crystal; functional; interface energy [J/m^2]
Ge (110) contacted by Ru2Si; DFT (r2SCAN); 0.43
SiGe (110) contacted by Ti3AlC2; DFT (r2SCAN); -0.83
diamond (110) contacted by Au; DFT (r2SCAN); 5.01
AlN (000-1) contacted by YSe; DFT (r2SCAN); 1.44
4H-SiC (0001) contacted by In; DFT (r2SCAN); 1.51
PdZn on ZnO(10-10); DFT (r2SCAN); 1.44
LaPt5 on ZnO(0001); DFT (r2SCAN); 0.44
Ge (110) contacted by TaSn2; DFT (r2SCAN); 0.80
ZnTe (110) contacted by NbRh3; DFT (r2SCAN); 1.28
ZnS (001) contacted by Mo3Si; DFT (r2SCAN); 1.91
GaSb (001) contacted by TiSb2; DFT (r2SCAN); 0.77
Si (111) contacted by CaPb3; DFT (r2SCAN); 0.43
Mg3La on AlN(000-1); DFT (r2SCAN); 1.56
YRh on Si(111); DFT (r2SCAN); -0.52
AlGaN2 (000-1) contacted by TiRe; DFT (r2SCAN); 1.03
c-BN (001) contacted by Ir; DFT (r2SCAN); 4.41
4H-SiC (0001) contacted by TiAl; DFT (r2SCAN); 0.81
SiGe (110) contacted by TiCr2; DFT (r2SCAN); 0.19
ZnO (0001) contacted by Hf2Ga3; DFT (r2SCAN); -3.25
AlGaN2 (0001) contacted by Zr2Cu; DFT (r2SCAN); -0.68
TiAl2 on diamond(110); DFT (r2SCAN); 3.08
4H-SiC (000-1) contacted by AuSn; DFT (r2SCAN); 1.60
InAlAs2 (001) contacted by ZrVSi; DFT (r2SCAN); -0.58
TaGe2 on ZnO(0001); DFT (r2SCAN); 0.90